GaInSc2O6 (space group R3, No. 146) by PBE → mixing enthalpy with respect to R32 ScInO3 and R32 ScGaO3 -1.132 meV atom⁻¹